Calculated properties

In4Ga4GeSiTe8 (space group P-4, no. 81), temperature: 300 | r²SCAN+rVV10 | lattice contribution to the thermal conductivity at 300 K, maximized over direction (Boltzmann equation, r2SCAN functional) 3.49 W m⁻¹ K⁻¹ | direction-averaged phonon thermal conductivity of the isotopically pure crystal at 300 K from the Boltzmann transport equation with r2SCAN 3.41 W m⁻¹ K⁻¹ | proportion of heat-carrying phonon scattering due to four-phonon interactions in an r2SCAN BTE calculation at 300 K 8.0 % | phonon mean free path at which the normalized cumulative κL reaches 0.5 (BTE with r2SCAN, T = 300 K) 136.3 nm | a-axis lattice thermal conductivity at 300 K (r2SCAN, phonon BTE) 3.49 W m⁻¹ K⁻¹ | lattice thermal conductivity along the b axis at 300 K (BTE, r2SCAN) 3.49 W m⁻¹ K⁻¹
ordered ZnSe0.5S0.5 (space group P-4m2, no. 115), temperature: 300, grain: 20 | r²SCAN | lattice contribution to the thermal conductivity at 300 K, maximized over direction (Boltzmann equation, r2SCAN functional) 19.80 W m⁻¹ K⁻¹ | direction-averaged phonon thermal conductivity of the isotopically pure crystal at 300 K from the Boltzmann transport equation with r2SCAN 19.85 W m⁻¹ K⁻¹ | proportion of heat-carrying phonon scattering due to four-phonon interactions in an r2SCAN BTE calculation at 300 K 13.8 % | phonon mean free path at which the normalized cumulative κL reaches 0.5 (BTE with r2SCAN, T = 300 K) 279.2 nm | a-axis lattice thermal conductivity at 300 K (r2SCAN, phonon BTE) 19.80 W m⁻¹ K⁻¹ | lattice thermal conductivity along the b axis at 300 K (BTE, r2SCAN) 19.80 W m⁻¹ K⁻¹
MgBe2S3 (space group Cmc21, no. 36), temperature: 300 | r²SCAN+rVV10 | lattice contribution to the thermal conductivity at 300 K, maximized over direction (Boltzmann equation, r2SCAN functional) 26.57 W m⁻¹ K⁻¹ | direction-averaged phonon thermal conductivity of the isotopically pure crystal at 300 K from the Boltzmann transport equation with r2SCAN 25.94 W m⁻¹ K⁻¹ | proportion of heat-carrying phonon scattering due to four-phonon interactions in an r2SCAN BTE calculation at 300 K 5.4 % | phonon mean free path at which the normalized cumulative κL reaches 0.5 (BTE with r2SCAN, T = 300 K) 191.1 nm | a-axis lattice thermal conductivity at 300 K (r2SCAN, phonon BTE) 23.53 W m⁻¹ K⁻¹ | lattice thermal conductivity along the b axis at 300 K (BTE, r2SCAN) 26.57 W m⁻¹ K⁻¹
CaPt3O6 (space group Immm, no. 71) | r²SCAN | lattice contribution to the thermal conductivity at 300 K, maximized over direction (Boltzmann equation, r2SCAN functional) 12.94 W m⁻¹ K⁻¹ | r2SCAN-calculated κph/CLTE at T = 300 K 1.61 MW/m
BeSiSb2 (space group I-42d), temperature: 300 | r²SCAN+rVV10 | lattice contribution to the thermal conductivity at 300 K, maximized over direction (Boltzmann equation, r2SCAN functional) 82.01 W m⁻¹ K⁻¹ | direction-averaged phonon thermal conductivity of the isotopically pure crystal at 300 K from the Boltzmann transport equation with r2SCAN 89.57 W m⁻¹ K⁻¹ | proportion of heat-carrying phonon scattering due to four-phonon interactions in an r2SCAN BTE calculation at 300 K 18.4 % | phonon mean free path at which the normalized cumulative κL reaches 0.5 (BTE with r2SCAN, T = 300 K) 308.6 nm | a-axis lattice thermal conductivity at 300 K (r2SCAN, phonon BTE) 82.01 W m⁻¹ K⁻¹ | lattice thermal conductivity along the b axis at 300 K (BTE, r2SCAN) 82.01 W m⁻¹ K⁻¹
ordered Mg0.125Cd0.875Te2 (space group P-1, no. 2), temperature: 300 | r²SCAN+rVV10 | lattice contribution to the thermal conductivity at 300 K, maximized over direction (Boltzmann equation, r2SCAN functional) 0.77 W m⁻¹ K⁻¹ | direction-averaged phonon thermal conductivity of the isotopically pure crystal at 300 K from the Boltzmann transport equation with r2SCAN 0.76 W m⁻¹ K⁻¹ | proportion of heat-carrying phonon scattering due to four-phonon interactions in an r2SCAN BTE calculation at 300 K 9.7 % | phonon mean free path at which the normalized cumulative κL reaches 0.5 (BTE with r2SCAN, T = 300 K) 26.7 nm | a-axis lattice thermal conductivity at 300 K (r2SCAN, phonon BTE) 0.77 W m⁻¹ K⁻¹ | lattice thermal conductivity along the b axis at 300 K (BTE, r2SCAN) 0.76 W m⁻¹ K⁻¹
MgAl2O4 spinel (space group Fd-3m), temperature: 300 | r²SCAN | lattice contribution to the thermal conductivity at 300 K, maximized over direction (Boltzmann equation, r2SCAN functional) 35.82 W m⁻¹ K⁻¹ | direction-averaged phonon thermal conductivity of the isotopically pure crystal at 300 K from the Boltzmann transport equation with r2SCAN 36.27 W m⁻¹ K⁻¹ | proportion of heat-carrying phonon scattering due to four-phonon interactions in an r2SCAN BTE calculation at 300 K 2.6 % | phonon mean free path at which the normalized cumulative κL reaches 0.5 (BTE with r2SCAN, T = 300 K) 87.3 nm | a-axis lattice thermal conductivity at 300 K (r2SCAN, phonon BTE) 35.82 W m⁻¹ K⁻¹ | lattice thermal conductivity along the b axis at 300 K (BTE, r2SCAN) 35.82 W m⁻¹ K⁻¹ [observed: thermal conductivity 15.1 W/(m K) (spinel, ceramic)]
CuNb3O8 (space group P21/c) | r²SCAN | lattice contribution to the thermal conductivity at 300 K, maximized over direction (Boltzmann equation, r2SCAN functional) 2.55 W m⁻¹ K⁻¹ | r2SCAN-calculated κph/CLTE at T = 300 K 0.21 MW/m
CsMnBi (space group P4/nmm, no. 129), temperature: 300 | r²SCAN+rVV10 (remark: without scattering by spins) | lattice contribution to the thermal conductivity at 300 K, maximized over direction (Boltzmann equation, r2SCAN functional) 2.90 W m⁻¹ K⁻¹ | direction-averaged phonon thermal conductivity of the isotopically pure crystal at 300 K from the Boltzmann transport equation with r2SCAN 2.21 W m⁻¹ K⁻¹ | a-axis lattice thermal conductivity at 300 K (r2SCAN, phonon BTE) 2.90 W m⁻¹ K⁻¹ | lattice thermal conductivity along the b axis at 300 K (BTE, r2SCAN) 2.90 W m⁻¹ K⁻¹ | lattice thermal conductivity along [001] at 300 K obtained by solving the BTE with r2SCAN force constants 0.84 W m⁻¹ K⁻¹
In7As5S3 (space group R3m), temperature: 300, grain: 50 | r²SCAN | lattice contribution to the thermal conductivity at 300 K, maximized over direction (Boltzmann equation, r2SCAN functional) 9.28 W m⁻¹ K⁻¹ | direction-averaged phonon thermal conductivity of the isotopically pure crystal at 300 K from the Boltzmann transport equation with r2SCAN 8.86 W m⁻¹ K⁻¹ | proportion of heat-carrying phonon scattering due to four-phonon interactions in an r2SCAN BTE calculation at 300 K 13.9 % | phonon mean free path at which the normalized cumulative κL reaches 0.5 (BTE with r2SCAN, T = 300 K) 209.4 nm | a-axis lattice thermal conductivity at 300 K (r2SCAN, phonon BTE) 8.63 W m⁻¹ K⁻¹ | lattice thermal conductivity along the b axis at 300 K (BTE, r2SCAN) 8.63 W m⁻¹ K⁻¹
MgPt3O6 (space group Cmmm, no. 65), temperature: 300 | r²SCAN | lattice contribution to the thermal conductivity at 300 K, maximized over direction (Boltzmann equation, r2SCAN functional) 39.55 W m⁻¹ K⁻¹ | direction-averaged phonon thermal conductivity of the isotopically pure crystal at 300 K from the Boltzmann transport equation with r2SCAN 31.50 W m⁻¹ K⁻¹ | proportion of heat-carrying phonon scattering due to four-phonon interactions in an r2SCAN BTE calculation at 300 K 7.0 % | phonon mean free path at which the normalized cumulative κL reaches 0.5 (BTE with r2SCAN, T = 300 K) 111.3 nm | a-axis lattice thermal conductivity at 300 K (r2SCAN, phonon BTE) 30.65 W m⁻¹ K⁻¹ | lattice thermal conductivity along the b axis at 300 K (BTE, r2SCAN) 23.05 W m⁻¹ K⁻¹
β-indium monoselenide | r²SCAN+rVV10 | lattice contribution to the thermal conductivity at 300 K, maximized over direction (Boltzmann equation, r2SCAN functional) 12.05 W m⁻¹ K⁻¹
chalcopyrite CuAlS2 (space group I-42d), temperature: 300 | r²SCAN | lattice contribution to the thermal conductivity at 300 K, maximized over direction (Boltzmann equation, r2SCAN functional) 7.05 W m⁻¹ K⁻¹ | direction-averaged phonon thermal conductivity of the isotopically pure crystal at 300 K from the Boltzmann transport equation with r2SCAN 7.01 W m⁻¹ K⁻¹ | proportion of heat-carrying phonon scattering due to four-phonon interactions in an r2SCAN BTE calculation at 300 K 14.8 % | phonon mean free path at which the normalized cumulative κL reaches 0.5 (BTE with r2SCAN, T = 300 K) 313.5 nm | a-axis lattice thermal conductivity at 300 K (r2SCAN, phonon BTE) 7.05 W m⁻¹ K⁻¹ | lattice thermal conductivity along the b axis at 300 K (BTE, r2SCAN) 7.05 W m⁻¹ K⁻¹
Au3AsS3 (space group R3c), temperature: 300 | r²SCAN+rVV10 | lattice contribution to the thermal conductivity at 300 K, maximized over direction (Boltzmann equation, r2SCAN functional) 1.01 W m⁻¹ K⁻¹ | direction-averaged phonon thermal conductivity of the isotopically pure crystal at 300 K from the Boltzmann transport equation with r2SCAN 0.89 W m⁻¹ K⁻¹ | proportion of heat-carrying phonon scattering due to four-phonon interactions in an r2SCAN BTE calculation at 300 K 34.4 % | phonon mean free path at which the normalized cumulative κL reaches 0.5 (BTE with r2SCAN, T = 300 K) 6.7 nm | a-axis lattice thermal conductivity at 300 K (r2SCAN, phonon BTE) 0.83 W m⁻¹ K⁻¹ | lattice thermal conductivity along the b axis at 300 K (BTE, r2SCAN) 0.83 W m⁻¹ K⁻¹
Rb3TlZn6O8 (space group P21, no. 4), temperature: 300 | r²SCAN | lattice contribution to the thermal conductivity at 300 K, maximized over direction (Boltzmann equation, r2SCAN functional) 1.61 W m⁻¹ K⁻¹ | direction-averaged phonon thermal conductivity of the isotopically pure crystal at 300 K from the Boltzmann transport equation with r2SCAN 1.30 W m⁻¹ K⁻¹ | proportion of heat-carrying phonon scattering due to four-phonon interactions in an r2SCAN BTE calculation at 300 K 10.6 % | phonon mean free path at which the normalized cumulative κL reaches 0.5 (BTE with r2SCAN, T = 300 K) 16.4 nm | a-axis lattice thermal conductivity at 300 K (r2SCAN, phonon BTE) 1.09 W m⁻¹ K⁻¹ | lattice thermal conductivity along the b axis at 300 K (BTE, r2SCAN) 1.18 W m⁻¹ K⁻¹
orthorhombic MgB12C2, temperature: 300 | r²SCAN | lattice contribution to the thermal conductivity at 300 K, maximized over direction (Boltzmann equation, r2SCAN functional) 47.89 W m⁻¹ K⁻¹ | direction-averaged phonon thermal conductivity of the isotopically pure crystal at 300 K from the Boltzmann transport equation with r2SCAN 47.22 W m⁻¹ K⁻¹ | proportion of heat-carrying phonon scattering due to four-phonon interactions in an r2SCAN BTE calculation at 300 K 4.0 % | phonon mean free path at which the normalized cumulative κL reaches 0.5 (BTE with r2SCAN, T = 300 K) 118.4 nm | a-axis lattice thermal conductivity at 300 K (r2SCAN, phonon BTE) 47.89 W m⁻¹ K⁻¹ | lattice thermal conductivity along the b axis at 300 K (BTE, r2SCAN) 27.06 W m⁻¹ K⁻¹